{"compound": "monoclinic AsAuO3", "space_group": "#12", "method": "HLE17", "calculated band-gap energy [eV]": 0.00}
{"compound": "BeO", "space_group": "P42/mnm", "system": "Pt substituting for Be, 3.12% Pt", "method": "rev-vdW-DF2", "calculated maximum gap around the Fermi energy [eV]": 2.766, "calculated energy separation between the highest filled and lowest empty states [eV]": 0.554, "observed": "undoped BeO (P63mc): band gap = 10.6 eV"}